DFT results

ordered Zr<sub>0.5</sub>Ti<sub>0.5</sub>N (space group C2/m), R-3m ordering | LAK | density of states within about 0.4 eV of the Fermi level 0.383 states/eV per atom
TiV<sub>3</sub>O<sub>8</sub> (titanium vanadium oxide) (space group Cm), (001) biaxial strain, ε<sub>∥</sub> = -3.6%, ε<sub>⊥</sub> = 0 | rSCAN | density of states within about 0.4 eV of the Fermi level 0.250 states/eV per atom | spin polarisation near the Fermi level 99.53 % | largest spin moment on one atom 1.179 μB